{"formula": "OH-covered a-SiO2 with 4.1 OH sites per nm²", "case": "reaction O-H* + O-Ge(OH)3* → (O)2Ge(OH)2* + H2O (condensation; following O-H* + GeCl4 → O-GeCl3* + HCl and then O-GeCl3* + H2O → O-GeCl2(OH)* + HCl and then O-GeCl2(OH)* + H2O → O-GeCl(OH)2* + HCl and then O-GeCl(OH)2* + H2O → O-Ge(OH)3* + HCl; the grafted Ge is bonded to one O of the surface), cell area 1.45 nm²", "xc": "transition-state theory on HSE06-D3(BJ)//r2SCAN+rVV10 with a CCSD(T) cluster correction", "remark": "not checked against measurements; one patch of a glass that a learned potential made", "log10 of the rate constant of crossing the barrier in s⁻¹ (100 °C)": 2.3, "log10 of the rate constant of crossing the barrier in s⁻¹ (200 °C)": 4.3, "log10 of the rate constant of crossing the barrier in s⁻¹ (300 °C)": 5.6, "log10 of the rate constant of crossing the barrier in s⁻¹ (400 °C)": 6.5}
{"formula": "amorphous 1:3:6 indium-gallium-zinc oxide", "case": "O atom (bonded to 1 In and 3 Zn; 3.11 Å from the defect) at interstitial H (charge -1; as H on metal; nearest metals Zn at 1.7 Å, Zn at 1.7 Å, Ga at 2.9 Å, Zn at 3.1 Å and Ga at 3.4 Å)", "xc": "HSE06 on r2SCAN geometries", "remark": "such values missed their lab check; a learned potential made the glass; usually not the lowest form at this charge; the sign means little, as η is near 1", "quadrupole coupling C_Q of ¹⁷O [MHz]": -2.04}
{"formula": "titanium(IV) carbide (TiC)", "sg": "Fm-3m, No. 225", "case": "one extra Cd atom, in a C site, the original C pushed off it", "xc": "r²SCAN", "Bader charge of Cd [e]": -0.07, "magnetic moment of Cd [μB]": 0, "relaxation volume [Å³]": 22.6, "shortest Cd-C distance [Å]": 2.33, "shortest Cd-Ti distance [Å]": 2.41}
{"formula": "surface reaction ZrBr4* + SiH3* → ZrBr3* + SiH3Br* on the Si-terminated ZrSi2(021) surface (axes c < a < b)", "xc": "harmonic transition-state theory on r2SCAN+rVV10//rev-vdW-DF2", "remark": "the same calculation in rev-vdW-DF2 missed its lab check on barriers; the saddle is only one stage's, and another may be higher; a lower path, on which other bonds change too, may exist; the barrier may be too low, as DFT didn't follow the whole path; DFT didn't follow the whole path", "log10 of the forward rate constant in s⁻¹ (200 °C, per site at unit coverages)": -4.6, "log10 of the forward rate constant in s⁻¹ (300 °C, per site at unit coverages)": -1.5, "log10 of the forward rate constant in s⁻¹ (400 °C, per site at unit coverages)": 0.7, "log10 of the backward rate constant in s⁻¹ (300 °C, per site at unit coverages)": 5.7}
{"formula": "transformation of HCl plus Al(OH)2(NH2)(H2O) into NH3 plus AlCl(OH)2(H2O) under aqueous conditions", "case": "pure water as a continuum only, non-dissociated solutes at 1 mol/L", "xc": "LC-ωPBE-D3(BJ)/SMD//B3LYP-D4", "remark": "checked against only a few measurements", "Gibbs energy of reaction at 25 °C [kJ/mol]": -8.8}
{"formula": "W(110)/m-HfO2(010)/W(110) stack with 5.6 extra O atoms per nm²", "case": "Hf atom (bonded to 6 O at 2.01 to 2.74 Å and 1 W at 3.22 Å; 2.0 Å from the defect's centre; 2.6 Å into the monoclinic HfO2(010) from the electrode's outer plane) at an O vacancy (1.9 Å into the monoclinic HfO2(010) from the electrode's outer plane) in a stack", "xc": "LAK ΔSCF on r2SCAN geometries", "remark": "atoms' shifts narrowly missed their lab check; one small model of the interface; a final state screened by an electron from the metal, up to 1 eV under the poorly screened one; the frozen core made Hf's shifts 21% too large in test molecules", "core-level Hf 4f binding-energy shift (relative to the same atom without the defect) [eV]": -0.05}
{"formula": "gaseous Ru(CO)(tBu-dad)", "case": "name: carbonyl(1,4-di-tert-butyl-1,4-diazabutadiene)ruthenium", "xc": "ωB97M-V//ωB97X-D3(BJ)", "remark": "a ground state's spin is unsure", "ground-state spin multiplicity": 1}
{"formula": "the third transition state in the aqueous cleavage of the Si-O bond of SiF3-OSiH3 (a cluster model of SiO2) by F⁻", "case": "4 further explicit waters, etchant at 1 mol/L, associative path; at this point: 2 H transfers", "xc": "ωB97M-V/SMD//B3LYP-D4", "Si-O Wiberg bond order (bond to the leaving group)": 0.51, "intrinsic atomic orbital charge on the central Si [e]": 1.95, "intrinsic atomic orbital charge on the leaving O [e]": -1.00}
{"formula": "SiMe3(NMe2) adsorbed on 4H-SiC(000-1), with one H on each top C atom", "case": "molecularly adsorbed at 1.02 per nm²", "xc": "r2SCAN+rVV10", "remark": "not checked against measurements", "adsorption energy (negative if bound) [eV]": -0.50}
{"formula": "WO2Cl2(g) + 3 CH3CH(CH3)OH(g) → W(s) + 3 CH3C(CH3)O(g) + 2 HCl(g) + 2 H2O(g)", "xc": "r2SCAN+rVV10//rev-vdW-DF2", "remark": "this method missed its lab check, putting depositions too far uphill", "electronic reaction energy [eV]": 3.13, "reaction free energy with each gas at 1 bar (200 °C) [eV]": 0.52, "reaction free energy with each gas at 1 bar (300 °C) [eV]": 0.05, "reaction free energy with each gas at 1 bar (400 °C) [eV]": -0.41}
{"formula": "Ni2Si", "sg": "Pnma", "case": "interstitial P, most stable site, P takes a site of Si and pushes that atom out, P next to 9 Ni, host Ni/Si displaced off the lattice sites, P taken from P2 gas", "xc": "r2SCAN+rVV10 on rescaled r2SCAN geometries", "remark": "not checked against measurements; the lowest interstitial has a host atom off its site, which may take a high barrier to reach; in the undisturbed crystal it would dissolve less, bind to vacancies more strongly and perhaps move faster", "solution energy (without zero-point energy) [eV]": 2.19, "solution energy (with zero-point energy from r2SCAN) [eV]": 2.24}
{"formula": "cubic yttrium(III) oxide", "case": "complex of a Hf atom occupying an Y lattice site and a Si atom occupying an Y lattice site, charge -2, on the Y site with 6 O at 2.25 to 2.33 Å and the Y site with 6 O at 2.28 Å, atom: Si with 2 O at 1.77 to 1.81 Å, part of the defect", "xc": "HSE06 ΔSCF on r2SCAN geometries", "remark": "such values missed their lab check; the frozen core may make Si's shifts 10 to 20% too large", "core-level Si 2p binding-energy shift (relative to Si on Y's site at charge +1) [eV]": -4.23}
{"formula": "exchange reaction MoOF4(g) + SiH2I2(g) → MoOF3I(g) + SiH2FI(g)", "xc": "transition-state theory with Eckart tunneling on r2SCAN-D4//ωB97X-D3(BJ)", "remark": "not checked against measurements; part of the path wasn't followed, so the barrier may be higher", "log10 of the rate constant in cm³ molecule⁻¹ s⁻¹ (100 °C, high-pressure limit)": -22.2, "log10 of the rate constant in cm³ molecule⁻¹ s⁻¹ (200 °C, high-pressure limit)": -20.7, "log10 of the rate constant in cm³ molecule⁻¹ s⁻¹ (300 °C, high-pressure limit)": -19.6, "log10 of the rate constant in cm³ molecule⁻¹ s⁻¹ (400 °C, high-pressure limit)": -18.9}
{"formula": "amorphous 3:1:2 indium-gallium-zinc oxide", "case": "O atom (bonded to 1 In, 1 Ga and 2 Zn; 2.86 Å from the defect) at interstitial H (charge -1; as a hydroxyl; nearest metals Ga at 2.3 Å, Zn at 2.6 Å, In at 2.7 Å, Ga at 2.8 Å and In at 2.8 Å)", "xc": "HSE06 on r2SCAN geometries", "remark": "such values missed their lab check; a learned potential made the glass; it may ionize in a larger cell; metals trap two of the electrons, and in HSE06 such forms are almost never as stable as charge +1", "quadrupole coupling C_Q of ¹⁷O [MHz]": 2.05}
{"formula": "amorphous InGaO_x (In/Ga = 1/2)", "case": "O atom (bonded to 2 In and 1 Ga; 2.70 Å from the defect) at interstitial H (charge -1; as a hydroxyl; nearest metals Ga at 2.4 Å, Ga at 2.5 Å, Ga at 2.7 Å, Ga at 2.8 Å and In at 3.2 Å)", "xc": "HSE06 on r2SCAN geometries", "remark": "such values missed their lab check; a learned potential made the glass; it may ionize in a larger cell; metals trap two of the electrons, and in HSE06 such forms are almost never as stable as charge +1", "quadrupole coupling C_Q of ¹⁷O [MHz]": 4.76}
{"formula": "outward C diffusion step at the TiSi(210) surface terminated by Si and Ti", "case": "axes b < c < a, 1.0 C atoms/nm², from its most stable site up to 2.15 Å deep to that on the surface", "xc": "BEEF-vdW on rescaled rev-vdW-DF2 geometries", "remark": "not checked against measurements; a host atom moved far off its site", "overall barrier (without zero-point energy) [eV]": 0.86}
{"formula": "CoCp(CO)2 adsorbed on Si0.5Ge0.5(100), with OH on each dimer's Si and H on its Ge, on alternate sides of the row", "case": "molecularly adsorbed at 0.82 per nm²", "xc": "r2SCAN+rVV10", "remark": "one random arrangement of the alloy", "net Bader charge on the adsorbate [e]": 0.04, "vacuum level shift on adsorption [eV]": -0.35}
{"formula": "gaseous HfCp2H2", "case": "name: bis(cyclopentadienyl)dihydridohafnium", "xc": "binary-encounter-Bethe (BEB) theory on G0W0 levels//ωB97X-D3(BJ)", "remark": "not checked against measurements", "electron-impact ionization rate coefficient (Maxwellian electrons, kT = 2 eV) [m³/s]": 1.3e-15, "electron-impact ionization rate coefficient (Maxwellian electrons, kT = 3 eV) [m³/s]": 8.9e-15, "electron-impact ionization rate coefficient (Maxwellian electrons, kT = 5 eV) [m³/s]": 5e-14, "electron-impact ionization rate coefficient (Maxwellian electrons, kT = 10 eV) [m³/s]": 2.3e-13}
{"formula": "the gas-phase protolysis Al(CH3)2Cl + CH3SH → Al(CH3S)(CH3)2 + HCl", "xc": "ωB97X-D3(BJ)", "reaction entropy at 298 K and 1 bar [J/(mol K)]": -18.2, "zero-point contribution to the reaction enthalpy [kJ/mol]": -3.8}
{"formula": "pristine Si-O bond near the interface of a HfO2/SiO2 stack on the Si(110) substrate", "case": "1.0 Å into the amorphous SiO2 from interface 1, the upper (110) face of Si against SiO2, total charge 0, reaction: among the atoms of Si-O + H2, a step that breaks H-H and forms O-H and Si-H", "xc": "HSE06 + transition-state theory with a kT/h prefactor", "remark": "one path at one site in one model; a more direct path may be much lower; may include a change elsewhere in the stack; not checked against measurements", "log10 of the zero-point-corrected reverse rate per second (at 125 °C)": 7.8, "log10 of the zero-point-corrected reverse rate per second (at 400 °C)": 10.1}
{"formula": "osmium (Os)", "sg": "P63/mmc, No. 194", "case": "Hf at a substitutional site", "xc": "RPBE on r2SCAN geometries", "remark": "not checked against measurements", "solution energy (against bulk Hf) [eV]": -0.28}
{"formula": "non-crystalline AlN", "case": "reaction Al-N + CH3OH → Al-OCH3 + H-N of one molecule with one Al-N bond, one typical reaction site, bond length 1.92 Å, first shell of the attacked Al: 4 N, of the leaving N: 4 Al at 102°, 106° and 124° to the bond", "xc": "PBE0-D3(BJ) on r2SCAN+rVV10 geometries", "remark": "a learned potential made the glass", "calculated gap of the cell at Γ (before the molecule comes) [eV]": 4.45}
{"formula": "bare monoclinic ZrO2(001) substrate", "case": "ordered monolayer of the carboxylic acid C11H5F17O2 (R-COOH → RCOO* + H*, R = 1H,1H,2H,2H-perfluorodecyl, H* on a surface anion), 2.48 molecules per square nanometre, with 2 in the computational cell", "xc": "rev-vdW-DF2", "remark": "this kind of calculation missed its lab check; such tilts were far too large; includes a rearrangement of the surface", "mean tilt of the tails from the surface normal [degrees]": 51.5}
{"formula": "amorphous 1:2:1 indium-gallium-zinc oxide", "case": "O atom (bonded to 2 Ga and 1 Zn; 3.42 Å from the defect) at an O vacancy holding one H (charge +1; as H on metal; the missing O was bonded to 2 In and 1 Ga; nearest metals Ga at 1.9 Å, In at 2.3 Å, In at 2.3 Å, Zn at 3.0 Å and In at 3.7 Å)", "xc": "r²SCAN", "remark": "such values missed their lab check; a learned potential made the glass", "quadrupole coupling C_Q of ¹⁷O [MHz]": 4.74, "field-gradient asymmetry η": 0.63}